DFT results

r²SCAN gives gallium vanadate in I-4 a crystallographic density Dx of 2.63 g/cm3, an energy relative to competing phases of 37 meV atom⁻¹ and a crystal binding energy relative to isolated atoms of 5.44 eV per atom.
r²SCAN gives SrZnOsO5 in C2/c a crystallographic density Dx of 6.63 g/cm3, a crystal binding energy relative to isolated atoms of 5.02 eV per atom and a DOS at the Fermi level of 0.222 per eV per atom.
r²SCAN+rVV10 gives CuMnF4 in Pmc2_1 a crystallographic density Dx of 5.10 g/cm3, an energy relative to competing phases of 136 meV atom⁻¹ and a crystal binding energy relative to isolated atoms of 4.12 eV per atom.
r²SCAN+rVV10 predicts that CsLuSnS4 in R-3 has a crystallographic density Dx of 3.87 g/cm3 and a crystal binding energy relative to isolated atoms of 4.41 eV per atom.
r²SCAN gives TiCoAuZn in P4/nmm a crystallographic density Dx of 10.72 g/cm3, an energy relative to competing phases of -19 meV atom⁻¹, a crystal binding energy relative to isolated atoms of 3.93 eV per atom and a DOS at the Fermi level of 0.44 per eV per atom.
r²SCAN gives beryllium metaphosphate in C2 a crystallographic density Dx of 1.86 g/cm3, an energy relative to competing phases of 46 meV atom⁻¹ and a crystal binding energy relative to isolated atoms of 5.53 eV per atom.
r²SCAN gives Cs3RbPb4 in Cc a crystallographic density Dx of 5.45 g/cm3, an energy relative to competing phases of 15 meV atom⁻¹ and a crystal binding energy relative to isolated atoms of 2.14 eV per atom.
r²SCAN gives calcium zirconium borate in R-3 a crystallographic density Dx of 3.64 g/cm3, an energy relative to competing phases of 9 meV atom⁻¹ and a crystal binding energy relative to isolated atoms of 6.89 eV per atom.
r²SCAN+U gives cesium hexafluorovanadate(V) in R-3 a crystallographic density Dx of 3.64 g/cm3 and an energy relative to competing phases of -150 meV atom⁻¹.
r²SCAN+rVV10 gives triplite manganese(II) phosphate fluoride a crystallographic density Dx of 3.95 g/cm3, an energy relative to competing phases of -41 meV atom⁻¹ and a crystal binding energy relative to isolated atoms of 5.34 eV per atom.
r²SCAN+U+rVV10 predicts that rubidium tetrachloroferrate(III) in P2_1 has a crystallographic density Dx of 2.73 g/cm3.
r²SCAN predicts that Li2ZnO2 in P-3m1 has a crystallographic density Dx of 4.30 g/cm3, an energy relative to competing phases of 58 meV atom⁻¹ and a crystal binding energy relative to isolated atoms of 3.87 eV per atom.